DFT results

With GW (G₀W₀@r2SCAN), we obtain for B2P2O7F2 (No. 143) a calculated band gap of 11.00 eV.
Calculations on monoclinic BaCO3 with HSE06 yield a formation energy of -2.36 eV/atom. In the lab, BaCO3 (witherite, Pnma) shows a formation enthalpy of -1219.6 kJ/mol (298 K).